Computed values

Q: What does r2SCAN+rVV10 give for a loss peak (mostly the Si-H stretch of SiH bonded to three Si) in the infrared difference spectrum (after less before, reacting groups only, field normal to the surface, 20 cm-1 line width) of the step Si-H* + HfCl4 → Si-HfCl3* + HCl on fully H-covered Si(111) surface (one terminal H per first-layer Si) (1.2 nm² cell) (remark: the product may have lower forms)?
A: The band position (harmonic approximation) is 2143 1/cm.

Q: What does r2SCAN meta-GGA give for the B–C complex (B<sub>Si</sub>–C<sub>O</sub>) in low quartz (SiO<sub>2</sub>) (charge +1, C1 symmetry, local vibrational mode: the 4th highest of 4, shared by the defect's C and B, in a phonon gap) (remark: its lab check passed, but had no case like this)?
A: The harmonic wavenumber ν̃ is 1018 1/cm, the harmonic LVM frequency for ¹⁰B instead of ¹¹B at the defect B site is 1027 1/cm and the harmonic LVM frequency (defect carbon as ¹³C instead of ¹²C) is 1003 1/cm.